DFT results

formula  space group  case  functional  remark  result  measured
W₇Co  C2/m, No. 12  -  EAM (force field)  not the ground state  frequency of the lowest Γ-point optical mode (negative values denote imaginary frequencies) 108.3 cm⁻¹  -
TiSi  Cmmm, No. 65  +4.5% equibiaxial strain in (001)  PET-OMat-S (machine-learned potential)  -  frequency of the lowest Γ-point optical mode (negative values denote imaginary frequencies) 142.1 cm⁻¹  -
TaN  P63/mmc  -4.5% biaxial strain in the (0001) plane  GGA-PBEsol  -  frequency of the lowest Γ-point optical mode (negative values denote imaginary frequencies) 160.1 cm⁻¹  -
Mg₄Zn₃O₇  R-3m, No. 166  -  rigid-ion Morse (force field)  -  frequency of the lowest Γ-point optical mode (negative values denote imaginary frequencies) 83.71 cm⁻¹  -
ordered MgCl₁.₅Br₀.₅  P3m1, No. 156  -  LDA  -  frequency of the lowest Γ-point optical mode (negative values denote imaginary frequencies) 32.95 cm⁻¹  -
ordered Ga₀.₅Al₀.₅As  P3m1, No. 156  in the unit cell of GaAlP₂  GGA-PBEsol  -  frequency of the lowest Γ-point optical mode (negative values denote imaginary frequencies) 37.39 cm⁻¹  -
HfPtSi  F-43m, No. 216  -  GGA-PBE  -  frequency of the lowest Γ-point optical mode (negative values denote imaginary frequencies) 177.7 cm⁻¹; average ε∞ 15.65; direction-averaged n(0) 3.956; signed birefringence (nε − nω) 0.000  -
B2 AuZn  Pm-3m  +1% biaxial strain in the (001) plane  GGA-PBEsol  -  frequency of the lowest Γ-point optical mode (negative values denote imaginary frequencies) 138.7 cm⁻¹  -
CdZn₃S₃Se  P3m1, No. 156  -  GGA-PBEsol  -  frequency of the lowest Γ-point optical mode (negative values denote imaginary frequencies) 39.26 cm⁻¹  -
AlN  -  under 9 GPa  r²SCAN+D4  -  frequency of the lowest Γ-point optical mode (negative values denote imaginary frequencies) 249.9 cm⁻¹; average ε∞ 4.132; direction-averaged n(0) 2.033; signed birefringence (nε − nω) 0.049  AlN (P63mc) at ambient pressure: electronic permittivity = 4.6; AlN (wurtzite, P63mc) at ambient pressure: refractive index = 2.15 (300 K, infrared)
SmNd  P63/mmc  -  MACE-MPA-0 (machine-learned potential)  -  frequency of the lowest Γ-point optical mode (negative values denote imaginary frequencies) 37.86 cm⁻¹  -
Y₂PdInSi₄  P4/mmm, No. 123  -  PET-OMAD-S (machine-learned potential)  -  frequency of the lowest Γ-point optical mode (negative values denote imaginary frequencies) -63.53 cm⁻¹  -
TiWO5  Amm2  -  PET-OMat-S (machine-learned potential)  -  frequency of the lowest Γ-point optical mode (negative values denote imaginary frequencies) -364.4 cm⁻¹  -
wurtzite GaP  P6₃mc, No. 186  -  BLYP  -  frequency of the lowest Γ-point optical mode (negative values denote imaginary frequencies) 82.57 cm⁻¹  -
W₂GeSiO₈  P-4m2, No. 115  -  PET-OMat-S (machine-learned potential)  -  frequency of the lowest Γ-point optical mode (negative values denote imaginary frequencies) -120.8 cm⁻¹  -
ReO3  P6322  -3% biaxial strain in the (0001) plane  MACE-MPA-0 (machine-learned potential)  -  frequency of the lowest Γ-point optical mode (negative values denote imaginary frequencies) 183.5 cm⁻¹  -